Simulation summary

r2SCAN with spin–orbit coupling run on C₁₀H₈BrN₃O₂ (space group P1̄) finished: electronic band gap at the r2SCAN+SOC level = 2.56 eV
r2SCAN run on Sc₂PtAu (space group Amm2) finished: mean atomic volume = 19 Å3/atom
r2SCAN run on PdAgAu2Sn6 (space group P21/c) finished: formation enthalpy = -0.1 eV/atom
r2SCAN run on Li₅AuO₄ (space group C2/m) finished: hole effective mass along a direction 6° from [101] = 1.7 m₀, b-axis hole mass m_h,b = 3.4 m₀, hole effective mass along a direction 6° from [101̄] = 6.1 m₀